A Ga atom (bonded to 5 O; 2.64 Å from the defect) (the lower in coupling of 2 such) at an O vacancy holding two H (charge +2; as one H on metal and a hydroxyl; the missing O was bonded to 3 Ga; nearest metals Ga at 1.7 Å, Ga at 2.1 Å, Ga at 2.9 Å, Ga at 3.3 Å and Ga at 3.4 Å) in Ga2O3 in the amorphous state was studied in LAK on r²SCAN geometries (remark: such values missed their lab check; a learned potential made the glass), where its ⁷¹Ga NMR quadrupolar coupling parameter C_Q equals -24.0 MHz.
A Ga atom (bonded to 5 O; 2.73 Å from the defect) at interstitial H (charge -1; as a hydroxyl; nearest metals Ga at 2.4 Å, Ga at 2.6 Å, Ga at 2.7 Å, Zn at 3.0 Å and Ga at 3.2 Å) in a-Ga-Zn-O (cation ratio Ga:Zn = 5:1) was studied in HSE06 on r²SCAN geometries (remark: such values missed their lab check; a learned potential made the glass; metals trap two of the electrons), where its ⁷¹Ga NMR quadrupolar coupling parameter C_Q equals 10.4 MHz.
Within LAK on r²SCAN geometries, a Ga atom (bonded to 4 O; 3.37 Å from the defect) at an O vacancy (charge +2; the missing O was bonded to 2 Ga and 1 Zn; nearest metals Ga at 1.9 Å, Zn at 2.1 Å, Ga at 2.6 Å, Ga at 3.4 Å and Ga at 3.4 Å) in amorphous In-Ga-Zn oxide (In:Ga:Zn = 1:4:1) (remark: such values missed their lab check; a learned potential made the glass; includes a lasting rearrangement of the glass; the sign means little, as η is near 1) is found to have a ⁷¹Ga NMR quadrupolar coupling parameter C_Q of 10.1 MHz.
Within r²SCAN, a Ga atom (bonded to 4 O; 3.80 Å from the defect) at interstitial H (charge -1; as a hydroxyl; nearest metals Zn at 2.4 Å, Zn at 2.5 Å, Ga at 2.6 Å, Ga at 2.7 Å and Zn at 2.7 Å) in a-Ga-Zn-O (cation ratio Ga:Zn = 1:1) (remark: such values missed their lab check; a learned potential made the glass; metals trap two of the electrons; includes a lasting rearrangement of the glass; the sign means little, as η is near 1) is found to have a ⁷¹Ga NMR quadrupolar coupling parameter C_Q of -17.3 MHz and a quadrupolar asymmetry of 0.91.
A Ga atom (bonded to 5 O at 1.86 to 2.02 Å) (the highest in coupling of 3 such) in a-In-Ga-O (cation ratio In:Ga = 1:5) (pristine, quenched model 7) was studied in HSE06 on r²SCAN geometries (remark: such values missed their lab check; a learned potential made the glass), where its ⁷¹Ga NMR quadrupolar coupling parameter C_Q equals 13.7 MHz.
A Ga atom (neighbours O at 1.89, 1.91, 1.94 and 2.01 Å; H at 1.64 Å; nearest metal Zn at 2.91 Å; 1.64 Å from the defect) at an O vacancy holding one H (charge -1; as H on metal; the missing O was bonded to 3 Ga; nearest metals Ga at 1.5 Å, Ga at 2.0 Å, Zn at 2.7 Å, Ga at 2.8 Å and Zn at 3.4 Å) in a-Ga-Zn-O (cation ratio Ga:Zn = 2:1) was studied in r²SCAN (remark: such values missed their lab check; a learned potential made the glass; metals trap two of the electrons), where its ⁷¹Ga NMR quadrupolar coupling parameter C_Q equals -13.9 MHz and its quadrupolar asymmetry equals 0.54.
Within r²SCAN, a Ga atom (bonded to 5 O at 1.89 to 2.01 Å) in amorphous In-Ga-Zn oxide (In:Ga:Zn = 2:3:1) (defect-free, quenched sample 6) (remark: such values missed their lab check; a learned potential made the glass) is found to have a ⁷¹Ga NMR quadrupolar coupling parameter C_Q of -5.9 MHz and a quadrupolar asymmetry of 0.67.
Within r²SCAN, a Ga atom (bonded to 4 O; 3.59 Å from the defect) at an O vacancy holding two H (charge 0; as two H on metals; the missing O was bonded to 1 In, 1 Ga and 1 Zn; nearest metals Zn at 1.8 Å, Ga at 2.1 Å, In at 2.6 Å, Ga at 3.1 Å and Ga at 3.2 Å) in amorphous In-Ga-Zn oxide (In:Ga:Zn = 1:2:1) (remark: such values missed their lab check; a learned potential made the glass; the sign means little, as η is near 1) is found to have a ⁷¹Ga NMR quadrupolar coupling parameter C_Q of 11.2 MHz and a quadrupolar asymmetry of 0.94.
A Ga atom (bonded to 4 O at 1.81 to 1.88 Å) in a-In-Ga-O (cation ratio In:Ga = 1:2) (pristine, quenched model 3) was studied in HSE06 on r²SCAN geometries (remark: such values missed their lab check; a learned potential made the glass), where its ⁷¹Ga NMR quadrupolar coupling parameter C_Q equals 11.6 MHz.
Within HSE06 on r²SCAN geometries, a Ga atom (neighbours O at 1.90, 1.90, 1.94 and 2.03 Å; H at 1.66 Å; nearest metal Ga at 2.82 Å; 1.66 Å from the defect) at an O vacancy holding one H (charge -1; as H on metal; the missing O was bonded to 2 Ga and 1 Zn; nearest metals Ga at 1.4 Å, Zn at 1.9 Å, Ga at 2.3 Å, Ga at 3.0 Å and Zn at 3.4 Å) in InGaZnO4 in the amorphous state (remark: such values missed their lab check; a learned potential made the glass; it may ionize in a larger cell; metals trap two of the electrons, and in HSE06 such forms are almost never as stable as charge +1) is found to have a ⁷¹Ga NMR quadrupolar coupling parameter C_Q of -22.6 MHz and a quadrupolar asymmetry of 0.75.